Computed values

PBEsol ΔSCF on r2SCAN geometries run on α-aluminium oxide, Cl–Ga complex (Cl_O–Ga_Al), charge +1, atom: Cl with 3 Al at 2.13 to 2.25 Å, 1 Ga at 2.30 Å and 7 O at 2.68 to 2.75 Å, part of the defect (remark: such values missed their lab check, which had only other elements) finished: Cl 2p BE shift referenced to the chlorine-on-oxygen defect with charge +1 = -0.11 eV